Q: What does PBE give for K4ZrTe4 (P-42_1c, no. 114)?
A: The enthalpy of formation is -1.03 eV per atom.

Q: What does r2SCAN give for CsCa(OH)3 (P6_3/m, no. 176)?
A: The theoretical VBM–CBM gap is 5.12 eV.